{"compound": "an O vacancy near the interface of Al2O3 on As-terminated GaAs(001)", "system": "5.9 Å into the amorphous Al2O3 from interface 1, the upper As-terminated (001) face of GaAs against Al2O3, at a site bonded to 3 Al", "method": "HISS", "remark": "one site in one model; shallow levels aren't counted", "stable charge across the gap of GaAs [e]": 0.00}